Computed values

Task: estimate the PBE+D3(BJ) result for I substituting for Se (site 2 of 2) in SnPt3S6Se2 (P3m1) (1 in 6).
Answer: a-axis lattice constant 3.658 angstrom, c lattice constant 20.29 angstrom, average distance from the impurity site to the 3 nearest atoms 2.684 angstrom and atomic volume change ΔΩ/Ω_0 1.697 %

Q: What does DFT-PBE give for a Cd dopant on an Au site in hexagonal SnAuLi (#194) (doped with 16.7% cadmium)?
A: The N(E) within ~0.4 eV of E_F is 0.283 states/eV per atom.

Q: What does DFT-PBEsol give for the (100) surface of NiZnGa4 (C2/m) (10.0 Å film) (remark: doubtful: the k-mesh, or the interpolation on it, may be too coarse)?
A: The N(E) within ~0.2 eV of E_F is 0.409 states/eV per atom.

Task: estimate the DFT-PBEsol result for the (1 0 0) facet of monoclinic InNaSeTe (#12) (4.0 Å thick layer).
Answer: IP 5.8 eV

Task: estimate the DFT-PBEsol result for a Sb dopant on a S site in a sheet of hafnium disulphide (HfS2) (doped with 4.17% antimony) (remark: doubtful).
Answer: total magnetic moment per cell 0.002 Bohr magnetons and maximum spin magnetic moment on a single atom 0.001 Bohr magnetons

Task: estimate the rev-vdW-DF2 result for the (0 0 1) facet of rock-salt titanium mononitride (#225) (8.3 Å thick layer).
Answer: N(E) within ~0.2 eV of E_F 0.533 states/eV per atom

Task: estimate the DFT-PBE result for the (1 0 0) facet of orthorhombic TaWSi4 (#65) (4.6 Å thick layer).
Answer: N(E) within ~0.2 eV of E_F 0.869 states/eV per atom

Q: What does PBE+D3(BJ) give for monoclinic TaYBr8 (#3)?
A: The density ρ is 4.641 g cm⁻³, the ⟨d_NN⟩ is 2.552 angstrom, the a-axis lattice constant is 6.560 angstrom, the b lattice parameter is 7.790 angstrom, the c lattice constant is 6.605 angstrom and the β (conventional cell) is 105.5 °.

Task: estimate the RPBE result for monoclinic Cd2Ba3Sb4 (#12).
Answer: theoretical E_gap 0.0 eV

Q: What does r2SCAN+D3(BJ) give for a neutral Pt vacancy (next to 6 Se) in trigonal Pt2SSe2Te (#156) (24-site supercell)?
A: The N(E) within ~0.4 eV of E_F is 0.302 states/eV per atom.

Q: What does HSE06@PBE give for a P dopant on an O site in ilmenite-type lithium metaarsenate (on 1 of 24 sublattice sites)?
A: The total magnetic moment per cell is 1 Bohr magnetons and the maximum spin magnetic moment on a single atom is 0.326 Bohr magnetons.

Task: estimate the PET-OMat-S (machine-learned potential) result for a P dopant on a Ge site (site 2 of 3) in rhombohedral Ge3Si7 (#160) (on 1 of 9 sublattice sites).
Answer: substitution energy E_sub 0.1 eV